DFT results

Fr2RbBiF6 (Fm-3m), Fr_Rb[0], supercell of 40 atoms by HSE06 → calculated widest gap in the density of states around EF 5.732 eV, calculated energy separation between the highest filled and lowest empty states 5.732 eV
1T-PtS2 (P-3m1), Sc substituting for Pt, 1 in 9 by r2SCAN+rVV10 → calculated widest gap in the density of states around EF 0.731 eV, calculated energy separation between the highest filled and lowest empty states 0.000 eV; vs expt.: undoped PtS2 (P-3m1): band gap 0.95 eV (layer-type structure)
magnesium cyanamide (P6_3/mmc) by LDA → calculated widest gap in the density of states around EF 3.548 eV, calculated energy separation between the highest filled and lowest empty states 3.548 eV
thiospinel Sc2MnS4, V_S[0], supercell of 28 atoms by HSE06 (remark: not the ground state; doubtful: the moment doesn't fit the electron count, so bands are partly filled on this k-mesh) → calculated widest gap in the density of states around EF 1.952 eV, calculated energy separation between the highest filled and lowest empty states 0.000 eV, net magnetic moment of the simulation cell (spin only) 18.5 Bohr magnetons, maximum atom-resolved spin moment 4.467 Bohr magnetons
Sr2ZnAsBi (Cmc2_1), Sn_Bi, substituted fraction x = 1/6 by HSE06 → calculated widest gap in the density of states around EF 0.227 eV, calculated energy separation between the highest filled and lowest empty states 0.000 eV
Sn2Si3 (I-4m2), Bi substituting for Sn (site 2 of 3), 1 in 12 by HSE06 → calculated widest gap in the density of states around EF 0.362 eV, calculated energy separation between the highest filled and lowest empty states 0.000 eV
akimotoite (magnesium metasilicate) (R-3), Rh_Mg, substituted fraction x = 1/14 by PBEsol → calculated widest gap in the density of states around EF 1.698 eV, calculated energy separation between the highest filled and lowest empty states 0.000 eV; vs expt.: undoped MgSiO3 (enstatite, Pbca): band gap 8.8 eV (300 K, normal-incidence specular reflectance)
SnGeBi4Te8, Zr_Bi (site 2 of 2) in a sheet, substituted fraction x = 1/8 by HSE06 → calculated widest gap in the density of states around EF 1.092 eV, calculated energy separation between the highest filled and lowest empty states 0.000 eV
Mg14CoGe13O42 (R3) by r2SCAN (remark: doubtful) → calculated widest gap in the density of states around EF 1.760 eV, calculated energy separation between the highest filled and lowest empty states 0.753 eV
ordered BaSe0.25Te0.75 (Pmmm), V_Ba[0] (site 3 of 3), supercell of 32 atoms by r2SCAN+D3(BJ)-ATM (remark: doubtful: the moment doesn't fit the electron count, so bands are partly filled on this k-mesh) → calculated widest gap in the density of states around EF 2.056 eV, calculated energy separation between the highest filled and lowest empty states 0.000 eV
Cd5HgS4Se2 (P3m1) by HISS → calculated widest gap in the density of states around EF 1.681 eV, calculated energy separation between the highest filled and lowest empty states 1.681 eV
sulfur (P3_2), Be_S (site 1 of 2), substituted fraction x = 1/27 by rVV10 → calculated widest gap in the density of states around EF 1.500 eV, calculated energy separation between the highest filled and lowest empty states 1.500 eV; vs expt.: undoped S (Fddd): band gap 2.5 eV
InAl4As2Sb3 (Cm) by HSE06 → calculated widest gap in the density of states around EF 1.510 eV, calculated energy separation between the highest filled and lowest empty states 1.510 eV
In4GaAl3N8 (Cm), V_N[0] (site 3 of 8), supercell of 32 atoms by HSE06 → calculated widest gap in the density of states around EF 2.021 eV, calculated energy separation between the highest filled and lowest empty states 0.000 eV
KAgO2 (Pmmm) by HSEsol → calculated widest gap in the density of states around EF 2.200 eV, calculated energy separation between the highest filled and lowest empty states 2.200 eV
AuGaS2 (Cc), Ge_Ga, substituted fraction x = 1/8 by r2SCAN+D3(BJ)-ATM (remark: doubtful) → calculated widest gap in the density of states around EF 0.705 eV